vdW-DF2 gives Co2RhIr (R-3m, rhombohedral) (+1.5% shear, axes [0001] and [1-100]) a magnetic moment of 1.18 μB per atom. DFT (LDA) gives C14 Laves phase Mn2Th (+3% shear, axes [0001] and [1-100]) a density of states within about 0.4 eV of the Fermi level of 1.622 states/eV per atom, a spin polarisation near the Fermi level of -14.45 % and a largest spin moment on one atom of 2.364 μB.